With r²SCAN, we obtain for Pb3Hg5S7Se in P3m1 (remark: doubtful: the gap is so narrow that the bands may be inverted) a harmonic average of the effective mass of holes over crystal directions of 0.158 m_e.
With MVS, we obtain for Ag₂ScGaS₄ in I4̄2m (remark: doubtful) an electron effective mass m* of 1.34 m_e.
With revPBE0, we obtain for Cu2ZnZrSe4 in Aem2 (remark: doubtful: it includes the strain energy of another functional's geometry) a total energy with respect to the I4̄2m-ordered phase of 78.28 meV per atom.
Calculations on Ti₂Ru₂Co₂ZnAl in P4̄m2 with MS0 (remark: doubtful: it includes the strain energy of another functional's geometry) yield an E_f of -0.62 eV/atom.
Calculations on geikielite (magnesium titanate) (uniaxial strain ∥ [0001]: -4.5%) with r²SCAN yield an E_strained − E_unstrained of 17.09 meV per atom and an applied uniaxial stress (σ > 0 for tension) of -11.53 GPa.
With GGA-PBEsol, we obtain for Li₂CaNb₂O₇ in I4/mmm an electron effective mass m* of 0.41 m_e.
With HSE06+D3(BJ), we obtain for C₄Te₆ in P2₁/c an electron effective mass m* of 0.65 m_e.
With GFN1-xTB (tight binding), we obtain for AgBr₃ in R3̄m a mean atomic volume of 31.5 Å^3/atom.